First-principles data

Within mBEEF, Y2VAsO8 (I-4m2) is found to have a hole conductivity effective mass (directional harmonic mean) of 4.130 m0. Within PBEsol, GaB4P4Sb (No. 82) is found to have a hole conductivity effective mass (directional harmonic mean) of 0.359 m0. TaSe2H (No. 160) was studied in LDA, where its hole conductivity effective mass (directional harmonic mean) equals 1.325 m0. Within r²SCAN, BaSbAsP (Cm) is found to have a hole conductivity effective mass (directional harmonic mean) of 0.374 m0 and an enthalpy of mixing ΔH_mix from the C2/m end members BaAs2P and BaSb2P of 14.30 meV/atom. CsRbGeCl3Br (Amm2) was studied in LDA, where its hole conductivity effective mass (directional harmonic mean) equals 0.231 m0. Within r2SCAN+D3(BJ), a 2D sheet of TiSn3S8 (No. 10) (1L nanosheet) is found to have a hole conductivity effective mass (directional harmonic mean) of 0.342 m0. Zn8Se4Te3S (No. 160) was studied in AM05, where its hole conductivity effective mass (directional harmonic mean) equals 0.227 m0. Ca4S3OCl4 (No. 5) was studied in rev-vdW-DF2 (remark: doubtful), where its hole conductivity effective mass (directional harmonic mean) equals 1.879 m0. Within r²SCAN, Lu5Sc3C6 (No. 1) is found to have a hole conductivity effective mass (directional harmonic mean) of 0.205 m0, a Hill shear modulus of 50.74 GPa, a Hill Young's modulus E_H of 131.1 GPa, an enthalpy of mixing ΔH_mix from the I-43d end members Sc4C3 and Lu4C3 of 10.99 meV/atom, a Poisson's ratio from the Hill-averaged bulk and shear moduli of 0.292 and a polycrystalline longitudinal sound velocity of 4.465 km s⁻¹. Within rMS-RPBEl, Ba3Sr3BiSb2Cl3 (No. 8) is found to have a hole conductivity effective mass (directional harmonic mean) of 0.623 m0. Within TASK, sodium tin bromide (No. 36) (remark: doubtful) is found to have a hole conductivity effective mass (directional harmonic mean) of 1.809 m0. A sheet of At2Br (C2) (4 layers) was studied in r2SCAN+D3(BJ), where its hole conductivity effective mass (directional harmonic mean) equals 1.157 m0. Na3LiH4Se4 (No. 3) was studied in r²SCAN, where its hole conductivity effective mass (directional harmonic mean) equals 1.196 m0, its Hill shear modulus equals 3.41 GPa, its Hill Young's modulus E_H equals 9.42 GPa, its highest zone-center phonon frequency of the computed cell equals 2378 cm-1, its Poisson's ratio from the Hill-averaged bulk and shear moduli equals 0.383 and its polycrystalline longitudinal sound velocity equals 2.751 km s⁻¹. Within r²SCAN, KCdFBrCl (No. 6) (remark: doubtful) is found to have a hole conductivity effective mass (directional harmonic mean) of 1.287 m0. Within GAM, HgIn2PbCl4 (C2/m) is found to have a hole conductivity effective mass (directional harmonic mean) of 0.807 m0. Within WC, K3NbSe2Te2 (No. 42) is found to have a hole conductivity effective mass (directional harmonic mean) of 0.783 m0.